DFT results

Al₃O₃N (amorphous), one Ne atom, at one cell's bottleneck, in a ring of 5 Al, 1 N and 4 O atoms, centred 1.07 Å from the nearest atom of the undisturbed glass, closest contact Ne to Al 2.10 Å, at the transition state; r2SCAN+rVV10 (remark: a learned potential made the glass; bonds of the glass change); net atomic charge on Ne (Bader) -0.09 e; largest shift in position of a host atom 1.32 Å; glass strain energy 1.46 eV